Calculations on ordered In0.5Ga0.5Se0.25Te0.75 (Fmm2, #42) (+1.5% strain applied along the [010] axis) with PBE yield an energy difference ΔE with respect to the unstrained lattice of 0.542 meV per atom and a uniaxial stress (tension positive) of 0.418 GPa. With PET-OMAD-S (machine-learned potential), we obtain for MgCdF4 (Cmmm) (-1.5% biaxial strain in the (010) plane) an energy difference ΔE with respect to the unstrained lattice of 4.693 meV per atom and an average in-plane stress (tensile positive) of -3.956 GPa. With PBEsol, we obtain for TiTa3Co8 intermetallic (P-4m2, #115) (ε_biax = -3% in the (001) plane) (remark: doubtful) an energy difference ΔE with respect to the unstrained lattice of 31.65 meV per atom. Calculations on a two-dimensional (2D) nanosheet of BiSbTe3 (in-plane ε_xx = ε_yy = +3%) with PBE+D3 yield an energy difference ΔE with respect to the unstrained lattice of 14.00 meV per atom and an avg. in-plane σ_2D (tension > 0) of 2.137 N/m.